Formula, Space group, System, Functional, Shear modulus [GPa], Young modulus [GPa], measured
CaB4, P4/mbm, -, GGA-PBE, 113, 269, -
CeCo2Ge2, I4/mmm, -, GGA-PBE, 53, 138, -
Ni2PtZnAl2, P-3m1, no spin, r²SCAN, 41, 115, -
Li3Eu4As3F2, R3m, -, r²SCAN, 35.2, 85, -
BePd2Si, No. 4, -, r²SCAN, 73, 193, -
Cr3Ta2Si, No. 194, -, r²SCAN, 148, 372, -
Os3Lu2Li, No. 194, without spin polarization, r²SCAN, 45, 123, -
ZnTi2B2, No. 47, -, r²SCAN, 145, 339, -
BaB2O4, No. 60, -, r2SCAN+rVV10, 31, 80, "BaB2O4 (β, R3): shear modulus = 11 GPa, Young's modulus = 30 GPa"
Ir4LuCeSi4, No. 123, -, GGA-PBE, 103.4, 259, -
NiTiP, No. 62, -, GGA-PBE, 100, 256, -
InCu4Y, No. 216, -, r²SCAN, 57, 148, -
BeRbPO4, No. 173, -, r2SCAN+rVV10, 53, 133, -
AuAgLa, No. 62, -, r²SCAN, 12, 35, -
CuMo4B3, No. 140, without spin polarization, r²SCAN, 123, 325, -
Lu2B3, No. 63, -, r²SCAN, 107, 242, -
LiMgAlF6, P2, -, r²SCAN, 63.5, 157, -
K2BeSiS4, C2, -, r²SCAN, 11, 28, -
PtZr3, No. 121, -, r²SCAN, 33, 91, -
LaB6, Pm-3m, -, r²SCAN, 140, 334, Young's modulus = 400 GPa
AgMgEu, No. 62, -, GGA-PBE, 16, 41, -
CsCdAuS2, Cmme, -, r2SCAN+rVV10, 11, 28, -
CuTe, No. 14, -, r2SCAN+rVV10, 21, 56, -
CaFeO2, P-421m, -, r2SCAN+U, 48, 126, -